LiAg3Be4P4 [I4mm] / PET-OMat-S (machine-learned potential) (remark: doubtful: the cell and its end members may not have kept one structure) / energy relative to the composition-weighted average of LiBeP and AgBeP in their P4/nmm forms -2.126 meV atom⁻¹